TiPt₂S₃Se₃ (space group #146) (cell parameters taken from TiSn₂S₃Se₃) was studied in r2SCAN+rVV10, where its average distance from each atom to its closest neighbor equals 2.461 angstrom and its mean Pt-site bond distance (CN = 6) equals 2.486 angstrom. IrBO3 (space group R-3c) was studied in HSE06 (remark: doubtful: two programs disagree under PBEsol), where its imaginary refractive index (193 nm) equals 0.308. Within LDA, CO₂ (space group #60) (remark: doubtful: it includes the strain energy of another functional's geometry) is found to have a formation energy of -1.4 eV atom⁻¹. Within SevenNet-l3i5 (machine-learned potential), Y₄SbTe₃S (space group #8) is found to have a V/N of 31 Å³ per atom. Al₂W₂O₇ (space group #12) (pressure: 2.5 GPa) was studied in PET-OMat-S (machine-learned potential) (remark: doubtful: it relaxed to a cell whose proportions differ from the given one's by over 8%), where its V/N equals 12 Å³ per atom. TiCo7 (space group Fm-3m) (-0.75% biaxial strain in the (001) plane) was studied in LDA, where its electronic DOS in a window of about ±0.2 eV centered on the Fermi energy equals 1.286 states/eV per atom, its spin polarization near the Fermi level equals -32.53 %, its largest local magnetic moment (spin contribution) equals 1.295 μ_B, its E_strained − E_unstrained equals 1.160 meV per atom and its half-trace of the in-plane stress tensor (compression negative) equals -2.263 GPa. ordered Mg₀.₅Zn₀.₅S₀.₈₇₅Se₀.₁₂₅ (space group #156) was studied in AM05, where its calculated band gap equals 2.2 eV. Within r2SCAN, ScAu₃O₆ (space group #2) (remark: doubtful: two programs disagree under PBEsol) is found to have a reciprocal of the direction-averaged inverse hole effective mass of 2.300 m0. Within PBEsol+U, MgLaNi2P2 (space group P-3m1) is found to have an electronic DOS in a window of about ±0.2 eV centered on the Fermi energy of 0.479 states/eV per atom. Within r2SCAN, Cu2Se (space group Pn-3m) is found to have an elastic tensor component C11 of 55.73 GPa, an elastic tensor component C12 of 58.66 GPa, an elastic tensor component C44 of 0.53 GPa, an arithmetic mean of the Voigt and Reuss shear moduli of 0.67 GPa and a Hill-averaged Young's modulus of 2.01 GPa. ZrCuF₆ (space group #225) (cell parameters taken from ZrAuF₆) was studied in r2SCAN, where its spin polarization near the Fermi level equals -100 % and its largest local magnetic moment (spin contribution) equals 0.809 μ_B. LiLaS₂ (space group #166) was studied in WC, where its m_e* equals 0.51 m0.